First-principles data

With r2SCAN meta-GGA, we obtain for AlP (F-43m) with Mg on 3.12% of the Al sites (7.6×10²⁰ cm⁻³) (periodic array of neutral dopants, at the undoped r2SCAN lattice, no spin-orbit coupling) (remark: not checked against measurements) a change in VBM energy due to doping, with the host atom cores as reference of 0.086 eV, an unfolded weight at the valence band edge Ev of 90 %, a Mg character of the VBM of 0.9 %, a ΔE_CBM (doped minus undoped, host cores aligned) of 0.051 eV, a Bloch spectral weight of the CB edge of 99 % and a Mg character of the CBM of 0.5 %. With HSE06 ΔSCF on r2SCAN+rVV10 geometries, we obtain for a C atom (in C4H10InO3; bonded to 3 H and C; one of 2 alike) of the adsorbed product of the step O-InEt2* + O3 → O-InEt(OOOEt)* (earlier: InEt3 binds at O-H and loses Et as C2H6) on OH-terminated α-cristobalite SiO2(101) bearing 4.9 single Si–OH groups per square nanometer (coverage 0.61 per nm²) (remark: its lab check passed, but had no case like this; the product may have lower forms) a C 1s binding energy (referenced to the vacuum level of the adsorbate-free surface, calibrated to one measured line) of 290.34 eV. With HSE06 on r2SCAN geometries, we obtain for an O atom (bonded to 3 Ga; 3.00 Å from the defect) at an O vacancy holding one H (charge +1; as H on metal; the missing O was bonded to 2 Ga and 1 Zn; nearest metals Ga at 1.7 Å, Zn at 1.8 Å, Ga at 3.0 Å, Zn at 3.3 Å and Ga at 3.5 Å) in amorphous ternary oxide containing gallium and zinc in a mole ratio of 2 to 1 (remark: such values missed their lab check; a learned potential made the glass) a nuclear quadrupole coupling constant C_Q of ¹⁷O of 4.59 MHz. Calculations on Zn_Y in bixbyite yttrium(III) oxide (on the Y site with 6 O neighbours at a mean 2.28 Å, net spin 2 μB at charge +1 and 1 μB at charge 0) with HISS (remark: the same atoms are lower as another defect; such values missed their lab check) yield a relaxation energy in charge state +1, from the equilibrium geometry of charge state 0 of 1.27 eV, a Huang–Rhys factor S for relaxation in charge state +1 from the geometry of charge state 0 of 34, an effective mode energy in charge state +1, one-dimensional +1/0 configuration coordinate of 32 meV, a relaxation energy in charge state 0, from the equilibrium geometry of charge state +1 of 1.39 eV, a Huang–Rhys factor S for relaxation in charge state 0 from the geometry of charge state +1 of 36 and an effective mode energy in charge state 0, one-dimensional +1/0 configuration coordinate of 34 meV. Calculations on an O atom (bonded to 3 Ga; 2.73 Å from the defect) at interstitial H (charge +1; as a hydroxyl; nearest metals Ga at 2.4 Å, Ga at 2.5 Å, Ga at 2.5 Å, Ga at 2.6 Å and Ga at 3.0 Å) in non-crystalline Ga2O3 with HSE06 on r2SCAN geometries (remark: such values missed their lab check; a learned potential made the glass) yield a nuclear quadrupole coupling constant C_Q of ¹⁷O of 6.53 MHz. Calculations on the reaction Cu(P(CH3)3)(acac)* → Cu(P(CH3)3)* + acac* on Al-terminated θ-CuAl2(001) precovered with 10.9 Al per nm² (1.83 nm² cell, acac: acetylacetonate) with rev-vdW-DF2 (remark: this method missed its lab check on clean surfaces' barriers; the saddle has no imaginary mode on a rigid slab; an earlier saddle may be higher; it binds differently on the clean surface; the clean surface's cell may differ in width; the clean surface's value is doubtful) yield a TS energy shift, covered minus clean surface, gas-referenced of 0.52 eV. Calculations on the gas-phase dissociative ionization e⁻ + Y(NCO)3 → Y(NCO)2 + NCO⁺ + 2 e⁻ with r2SCAN-D4//ωB97X-D3(BJ) (remark: not checked against measurements) yield a 0 K thermochemical limit for the reaction of 16.91 eV. Calculations on Cu_Zr in monoclinic zirconium oxide (P21/c, #14) (net spin 3 μB at charge +2 and 2 μB at charge +1) with HISS (remark: the same atoms are lower as another defect; the spin is unsure; such values missed their lab check) yield an effective mode energy in charge state +2, one-dimensional +2/+1 configuration coordinate of 34 meV, a relaxation energy in charge state +1, from the equilibrium geometry of charge state +2 of 1.47 eV, a Huang–Rhys factor S for relaxation in charge state +1 from the geometry of charge state +2 of 35, an effective mode energy in charge state +1, one-dimensional +2/+1 configuration coordinate of 38 meV and a luminescence band width at 0 K for capture of an electron by the defect with charge +2 of 0.60 eV. Calculations on the fcc Rh Σ9 (114)[1-10] symmetrical tilt grain boundary containing Ag (substituting for Rh, 0.82 solute atoms per nm²) with LAK + Landauer transport (remark: the same calculation in r2SCAN missed its lab check on pure metals' clean boundaries; may not be converged) yield a solute contribution to the specific grain boundary resistance of 0.042 fΩ m², an AR of 0.441 fΩ m², an average probability of electron reflection of 51.3 % and a Landauer conductance divided by cross-sectional area of 1.164 ×10¹⁵ S/m². Calculations on Sb on Ga's site in zinc-blende GaAs (F-43m) (net spin 1 μB at charge +1 and 0 μB at charge 0) with r2SCAN meta-GGA (remark: such energies were too low in their lab check) yield a vertical photoionization energy for electron emission from charge state 0 of 0.22 eV and a vertical PL energy, valence band hole captured by the defect at q = 0 of 0.73 eV. With harmonic transition-state theory on optB88-vdW//rev-vdW-DF2, we obtain for the reaction AlI3* → AlI2* + I* on Al/Rh-terminated RhAl(110) precovered with 3.0 CH2CHCH2 per nm² (1.01 nm² cell) (remark: the same calculation in rev-vdW-DF2 missed its lab check on clean surfaces' barriers; no saddle, and the path may rise further; may be too fast, as any rise to the separated fragments isn't counted) a log10 of the forward rate constant in s⁻¹ at 200 °C of 4.1, a log10 of the forward rate constant in s⁻¹ at 300 °C of 5.6, a log10 of the forward rate constant in s⁻¹ at 400 °C of 6.6 and a log10(sr) at 300 °C, with sr the reactive sticking coefficient without blocking by the layer of 0.0. Calculations on the reaction Ti(N(CH3)2)3Cp(g) + 2 SiH3Cl(g) → TiSi2(s) + CpH(g) + 3 CH3NCH2(g) + 3 H2(g) + 2 HCl(g) with ωB97M-V with measured sublimation enthalpies and rev-vdW-DF2's formation energy of the solid (remark: this method missed its lab check) yield an enthalpy of reaction at 298 K of 4.35 eV. Calculations on the band of the O-H stretch of OH bonded to two Al (one mode per cell) at the reacting site after the step O-SiMe3* + Al2Me6 → O-Al2Me5* + SiMe4 (earlier: SiMe3(NMe2) binds at O-H and loses NMe2 as HNMe2) on OH-terminated α-Al2O3(0001) with 15.3 bridging OH nm⁻² (1.4 nm² cell) with rev-vdW-DF2 (remark: not checked against measurements; the product may have lower forms) yield an IIR per cell (E ⊥ surface) of 5.1 km/mol. With transition-state theory on RPBE//r2SCAN+rVV10, we obtain for the reaction NMe2* + H* → HNMe2 (ligand's removal by adsorbed hydrogen; following HNMe2 → NMe2* + H*) on uncovered W(110) surface (1.13 nm² cell) (remark: not checked against measurements) a common logarithm of the reaction rate constant over the barrier (s⁻¹) at T = 100 °C of -4.8, a common logarithm of the reaction rate constant over the barrier (s⁻¹) at T = 200 °C of -0.8, a common logarithm of the reaction rate constant over the barrier (s⁻¹) at T = 300 °C of 1.8 and a common logarithm of the reaction rate constant over the barrier (s⁻¹) at T = 400 °C of 3.6. Calculations on the etch step *InCl + HCl(g) → *InCl-Cl + H (on 1 As) (HCl splitting its H-Cl bond; once the site has reacted with 1 HCl) on adsorbate-free In0.5Ga0.5As(110) (1.46 nm² cell) with r2SCAN+rVV10 (remark: the alloy is an ordered stand-in; the saddle covers only a later part of the step; so low a frequency is only rough) yield a TS imaginary frequency (lower bound) of 119 cm⁻¹. With r2SCAN+rVV10, we obtain for the band of the O-H stretch of weakly hydrogen-bonded OH bonded to three La (the higher in wavenumber of 2 such; 2 modes per cell) at the reacting site before the step O-H* + MoO2Cl2 → O-MoO2Cl* + HCl on hydroxylated hexagonal La2O3(0001) at a coverage of 10.0 OH per nm² (1.2 nm² cell) (remark: not checked against measurements; one of several forms of this termination) an IIR per cell (E ⊥ surface) of 11 km/mol. With r2SCAN+rVV10, we obtain for Ag_Al in aluminum antimonide a distance between Ag and its nearest neighbor Sb in the 0 charge state of 2.68 Å, a displacement of Ag from the lattice site in charge state 0 of 0.02 Å, a distance between Ag and its nearest neighbor Sb in the -1 charge state of 2.66 Å, a displacement of Ag from the lattice site in charge state -1 of 0.01 Å, a distance between Ag and its nearest neighbor Sb in the -2 charge state of 2.66 Å and a displacement of Ag from the lattice site in charge state -2 of 0.01 Å. With LAK on r2SCAN geometries, we obtain for an O atom (bonded to 3 Ga; 1.70 Å from the defect) at an O vacancy holding two H (charge +2; as one H on metal and a hydroxyl; the missing O was bonded to 3 Ga; nearest metals Ga at 1.5 Å, Zn at 2.9 Å, Ga at 3.0 Å, Ga at 3.0 Å and Ga at 3.0 Å) in amorphous In-Ga-Zn oxide (In:Ga:Zn = 1:4:1) (remark: such values missed their lab check; a learned potential made the glass; includes a lasting rearrangement of the glass; the sign means little, as η is near 1) a nuclear quadrupole coupling constant C_Q of ¹⁷O of -3.92 MHz. Calculations on the transition state of the gas-phase abstraction Ta(CH3O)5 + CH3 → Ta(CH3O)4(HCHO) + CH4 (doublet path) with ωB97X-D3(BJ) yield an abs(ν_imag) of 1730 cm⁻¹, a sum of Hirshfeld atomic charges Σq over the fragment from reactant 1 of 0.03 e and a spin density summed over the first reactant's atoms of 0.47. Calculations on MoO2Cl2 on an otherwise clean Ag(111) surface (coverage 0.87 per nm², intact) with r2SCAN+rVV10 yield a distortion energy of the surface on adsorption of 0.04 eV, an adsorbate distortion energy of 1.80 eV, an interaction energy between the distorted adsorbate and distorted surface of -2.80 eV, an adsorption energy contribution from nonlocal vdW correlation of -0.51 eV, a change in zero-point energy upon adsorption of -0.01 eV and a maximum adsorbate vibrational wavenumber (harmonic approximation) of 924 cm⁻¹. Calculations on a Si atom (bonded to 1 O at 1.65 Å, 1 Br at 2.25 Å, 1 Si at 2.31 Å and 1 Ge at 2.32 Å; bonded to the added Br; 0.8 Å into the Si0.75Ge0.25 from the Si0.75Ge0.25/SiO2 interface at the channel's upper face) at a Si dangling bond (backed by one Ge, one O and one Si) with added Br (charge 0; 0.2 Å into the Si0.75Ge0.25 from the Si0.75Ge0.25/SiO2 interface at the channel's upper face) in a stack of HfO2/SiO2 on Si0.75Ge0.25(001) strained to Si with r2SCAN ΔSCF on HSE06 geometries (remark: atoms' shifts narrowly missed their lab check; one small model of the interface; the alloy is an ordered stand-in; the frozen core made Si's shifts 12% too large in test molecules) yield a ΔBE (Si 2p, same atom, with defect minus without) of 0.60 eV. Calculations on the gas-phase dissociative ionization e⁻ + AlMe2(NC4H8) → AlMe(NC4H8) + CH3⁺ + 2 e⁻ (ligand: pyrrolidino) with r2SCAN-D4//ωB97X-D3(BJ) (remark: not checked against measurements) yield a 0 K thermochemical limit for the reaction of 13.44 eV. With HSE06 hybrid DFT, we obtain for Li_Al in gallium aluminum phosphide (GaAl3P4) (P-43m, #215) (an ordered alloy) (remark: not converged with the cell's size) a transition level ε(+4/0) measured from the VBM of 0.30 eV, a transition level ε(+4/0) measured down from the CBM of 2.00 eV, a transition level ε(0/-1) measured from the VBM of 0.37 eV and a transition level ε(0/-1) measured down from the CBM of 1.93 eV. With r2SCAN with HSE06 band edges + a polaron self-interaction correction, we obtain for erbium at the germanium position in rutile GeO<sub>2</sub> (in the growth that favours it most, with chemical potentials relative to the elements of -8.49 eV for Er and -3.25 eV for Ge) (remark: the guest's 4f shell is frozen; not checked against measurements) a ΔEf(q = 0) with the Fermi energy at the VBM of 4.52 eV. With r2SCAN meta-GGA, we obtain for (100) cleavage of CuAu intermetallic (P4/mmm, #123) (L10 structure, cut between atomic planes 2.01 Å apart, with Cu and Au outermost on both sides) a rigid decohesion energy at an opening of 0.15 Å of 0.083 J/m^2, a rigid decohesion energy at an opening of 0.3 Å of 0.282 J/m^2, a rigid decohesion energy at an opening of 0.45 Å of 0.537 J/m^2, a rigid decohesion energy at an opening of 0.53 Å of 0.682 J/m^2, a rigid decohesion energy at an opening of 0.6 Å of 0.809 J/m^2 and a rigid decohesion energy at an opening of 0.8 Å of 1.155 J/m^2. Calculations on Bi substituting for Cu at the Σ9 (221)[1-10] symmetric tilt grain boundary in fcc Cu (one Bi atom per 0.39 nm² of boundary, pulled along its normal at 0 K with the lateral lattice held, 80-site bicrystal 5.1 Å across at its narrowest with boundaries 12 Å apart, strain counted from the clean bicrystal's length, tension positive) with r2SCAN meta-GGA (remark: not fully relaxed) yield a normal stress at 3% strain of -1.4 GPa, a normal stress at 15% strain of 6.8 GPa, a normal stress at 18% strain of 7.0 GPa and a normal stress at 21% strain of 4.6 GPa. Calculations on an O atom (neighbours In at 2.07 Å (which has 5 O), In at 2.14 Å (5 O), In at 2.16 Å (6 O)) in non-crystalline In2O3 (defect-free, quenched sample 7, 1 eV broadening, energy scale calibrated to ZnO's measured peak) with r2SCAN with a full core hole (remark: such values missed their lab check; a learned potential made the glass) yield an O K-edge absorption onset at a cross section of 0.25 Mb of 531.28 eV, a centroid energy of the O K-edge absorption spectrum between 528 and 548 eV of 538.11 eV, an oxygen K-edge absorption peak energy (1st of 3 peaks) of 533.1 eV, an O K-edge XAS peak position (peak 2 of 3) of 535.1 eV and an oxygen K-edge NEXAFS peak position (3rd peak out of 3) of 543.2 eV. With TASK, we obtain for interstitial H near the interfaces of the Si(001)/SiO2/ZrO2 stack (2.4 Å into the amorphous ZrO2 from interface 2, the first interface of SiO2 with ZrO2, bonded to 1 O at charge +1, bonded to 2 Zr at charge -1) (remark: one site in one model; one charge is only metastable; the H stays a proton, with its electrons on the stack's own atoms; the same calculation in HSE06 missed its lab check) an Et − Ev (0/-1), Si of -0.34 eV. Calculations on interstitial Zn in HfC (Fm-3m) with optB86b-vdW on r2SCAN geometries (remark: not checked against measurements) yield a solution energy of Zn relative to bulk Zn of 6.44 eV. With rev-vdW-DF2, we obtain for the reaction CuCl* + H* → Cu* + HCl* on Al/Cu-terminated η2-CuAl(001) (axes b < c < a) (remark: this method missed its lab check; only an estimate, as no saddle converged) an activation energy Ea (reference: reactants adsorbed separately) of 1.89 eV. With DFT-LDA, we obtain for the SnSSe-on-SnS2 bilayer with the SnSSe layer ordered S-Sn-Se upward, in the intermediate stacking midway between AbC AbC and AbC BcA (sites lettered from the bottom, anions in capitals, strained to a common lattice) (remark: not checked against measurements) a total energy referenced to the AbC AbC stacking order of 34.64 meV per unit cell, a spacing of the atomic planes bounding the van der Waals gap of 2.944 Å and a dipole potential step (upper vacuum relative to lower vacuum) of 292.1 mV. Calculations on V_O near the interface of orthorhombic HfO2 with its (100) face on amorphous Al2O3 (0.1 Å into the amorphous Al2O3 from interface 2, at a site bonded to 2 Al + 2 Hf) with HSE06 hybrid DFT (remark: one site in one model; a lower structure may be missing; this method missed its lab check) yield a CTL (+2/0) relative to the o-HfO2 VBM of 4.24 eV, a (+2/0) CTL below the CBM of orthorhombic HfO2 of 1.79 eV, a defect level (+2/0) above EV of a-Al2O3 of 3.75 eV and a (+2/0) charge transition level below the CBM of amorphous Al2O3 of 1.69 eV.